Computed values

| Formula | Symmetry | Case | Theory | Remark | Formation energy [eV] |
|---|---|---|---|---|---|
| lead iron niobium oxide (Pb2FeNbO6) | Amm2 | V_{Pb}[0], 30-atom supercell, referenced to the pure elements | r²SCAN-L | not the ground state; doubtful: it includes the strain energy of another functional's geometry | 2.16 |